HSE06 run on m-HfO₂, Ti_{Hf}–V_{O} pair, charge +1, spin 1/2, on the O site with 3 Hf at a mean 2.08 Å, about C1 symmetry, nucleus: O with 1 Ti at 1.96 Å and 2 Hf at 2.09 to 2.15 Å, 1.96 Å from the atom with the most spin finished: ¹⁷O A_iso = 5.01 MHz, anisotropic ¹⁷O hyperfine coupling constant b (A∥ = a + 2b) = -1.79 MHz, C_Q(¹⁷O) = -1.30 MHz, η_Q = 0.86, net unpaired spin inside the atomic Voronoi polyhedron = 0.000 electrons, atomic s spin population ρ_s (PAW sphere) = -0.001 electrons